First-principles data

Task: estimate the AM05 result for rock-salt ZrN.
Answer: density of states within about 0.2 eV of the Fermi level 0.321 states/eV per atom and mean Fermi velocity 10.53 10⁵ m/s

Q: What does r2SCAN+SOC give for a (100)-oriented Au4Sn2Bi3 surface (space group C2/m) (film 11.8 angstroms in thickness) (remark: doubtful)?
A: The density of states within about 0.2 eV of the Fermi level is 0.341 states/eV per atom.

Q: What does r2SCAN give for a (001)-cut slab of TiPdP (film thickness ~11 Å, plane indexed on the ordered lattice, V replacing the outermost Ti atoms)?
A: The density of states within about 0.2 eV of the Fermi level is 0.488 states/eV per atom, the spin polarisation near the Fermi level is 31.38 % and the largest spin moment on one atom is 2.202 μB.

Task: estimate the LDA result for Nb3V (space group Fm-3m).
Answer: density of states within about 0.2 eV of the Fermi level 1.683 states/eV per atom and mean Fermi velocity 4.335 10⁵ m/s

Task: estimate the PBEsol result for a (10-10)-oriented La3AuAl3Si2 surface (space group P-62m) (film 12.5 angstroms in thickness).
Answer: density of states within about 0.2 eV of the Fermi level 0.481 states/eV per atom

Task: estimate the mBEEF result for the (010) surface of BaCa2Au2 (space group Cmc21) (14.6 Å film) (remark: doubtful).
Answer: density of states within about 0.2 eV of the Fermi level 0.719 states/eV per atom

Q: What does HISS give for a (11-20)-cut slab of AgCu2 (~8 Å thick ({211} of the parent cubic lattice))?
A: The density of states within about 0.2 eV of the Fermi level is 0.197 states/eV per atom.

Task: estimate the r2SCAN+rVV10 result for the (111) surface of Sr (space group Im-3m) (13.5 Å film).
Answer: density of states within about 0.2 eV of the Fermi level 1.541 states/eV per atom

Q: What does HSE06 give for a (100)-oriented SrCu2As2 surface (space group P4/nmm) (film 10.6 angstroms in thickness)?
A: The density of states within about 0.2 eV of the Fermi level is 0.255 states/eV per atom.

Q: What does PBEsol give for a (010)-oriented NbWAl6 surface (space group C2/m) (film 7.7 angstroms in thickness)?
A: The density of states within about 0.2 eV of the Fermi level is 0.501 states/eV per atom.

Q: What does HSE06 give for a (101)-oriented SrLa3Zn2 surface (space group P4/mmm) (film 7.2 angstroms in thickness) (remark: doubtful)?
A: The density of states within about 0.2 eV of the Fermi level is 0.997 states/eV per atom.

Task: estimate the r2SCAN+D3(BJ) result for Ag2CuSnSe4 (space group I-4).
Answer: density of states within about 0.2 eV of the Fermi level 0.630 states/eV per atom

Task: estimate the LDA result for a (111)-oriented Rh3Ga surface (space group Pm-3m) (film 13.1 angstroms in thickness).
Answer: density of states within about 0.2 eV of the Fermi level 1.263 states/eV per atom

Q: What does rMS-RPBEl give for a (11-20)-oriented 3R-CaGe2 surface (film 9.9 angstroms in thickness)?
A: The density of states within about 0.2 eV of the Fermi level is 0.528 states/eV per atom.

Q: What does HSE06 give for a (010)-oriented Sc3Hf2ZrN6 surface (space group C2/m) (film 14.3 angstroms in thickness)?
A: The density of states within about 0.2 eV of the Fermi level is 0.291 states/eV per atom.

Q: What does HSE06 give for a (101)-oriented PdZnIn4 surface (space group P4/mmm) (film 14.8 angstroms in thickness)?
A: The density of states within about 0.2 eV of the Fermi level is 0.364 states/eV per atom.

Task: estimate the LDA result for BaMg5Ga2 (space group Immm).
Answer: density of states within about 0.2 eV of the Fermi level 0.424 states/eV per atom

Q: What does SG4 give for a (100)-oriented Sc2SnO2 surface (space group I4/mmm) (film 3.6 angstroms in thickness)?
A: The density of states within about 0.2 eV of the Fermi level is 0.775 states/eV per atom.

Q: What does r2SCAN give for a (001)-cut slab of Ni8Ga2Sb (~11 Å thick, indexed on the ordered crystal's axes)?
A: The density of states within about 0.2 eV of the Fermi level is 0.866 states/eV per atom.

Task: estimate the r2SCAN result for the (110) surface plane of VO2(R) (film 6.4 angstroms in thickness).
Answer: density of states within about 0.2 eV of the Fermi level 0.158 states/eV per atom, spin polarisation near the Fermi level 100 % and largest spin moment on one atom 0.906 μB

Task: estimate the HSEsol+SOC result for a (110)-oriented RuPt2Ni2Al5 surface (space group P4mm) (film 6.4 angstroms in thickness) (remark: doubtful).
Answer: density of states within about 0.2 eV of the Fermi level 0.317 states/eV per atom

Task: estimate the rMS-RPBEl result for Ca3Ga4Si2 (space group C2/m).
Answer: density of states within about 0.2 eV of the Fermi level 0.285 states/eV per atom

Q: What does r2SCAN give for V2Ni3 (space group Cmcm)?
A: The density of states within about 0.2 eV of the Fermi level is 0.827 states/eV per atom, the spin polarisation near the Fermi level is 6.16 % and the largest spin moment on one atom is 0.735 μB.

Task: estimate the MS1 result for BaIrCu (space group C2/m).
Answer: density of states within about 0.2 eV of the Fermi level 0.415 states/eV per atom

Task: estimate the r2SCAN result for a (10-10)-oriented ordered W1.5Mo1.5Al surface (space group R32) (film 4.0 angstroms in thickness).
Answer: density of states within about 0.2 eV of the Fermi level 0.763 states/eV per atom

Q: What does LDA give for ordered Sr0.5Ca0.5Si2 (space group P-3m1)?
A: The density of states within about 0.2 eV of the Fermi level is 0.196 states/eV per atom.

Q: What does PBEsol give for a (101)-oriented Y5Pd4In surface (space group P4/mmm) (film 10.3 angstroms in thickness)?
A: The density of states within about 0.2 eV of the Fermi level is 0.654 states/eV per atom.

Task: estimate the r2SCAN+SOC result for a (100)-oriented Hf2TiN3 surface (space group P21/m) (film 16.2 angstroms in thickness).
Answer: density of states within about 0.2 eV of the Fermi level 0.391 states/eV per atom

Task: estimate the r2SCAN+D3(BJ) result for a (010)-oriented Ru2PtAl3 surface (space group Cmmm) (film 12.6 angstroms in thickness).
Answer: density of states within about 0.2 eV of the Fermi level 0.340 states/eV per atom

Q: What does PBEsol give for a (0001)-oriented Ta5Mo2 surface (space group R-3m) (film 6.5 angstroms in thickness)?
A: The density of states within about 0.2 eV of the Fermi level is 1.556 states/eV per atom.

Task: estimate the PBEsol result for the (110) surface of Ba8ZnGa2 (space group C2/m) (5.5 Å film).
Answer: density of states within about 0.2 eV of the Fermi level 1.026 states/eV per atom

Q: What does r2SCAN give for the (110) surface of CrB-type YGe (space group Cmcm) (11.8 Å film)?
A: The density of states within about 0.2 eV of the Fermi level is 0.636 states/eV per atom.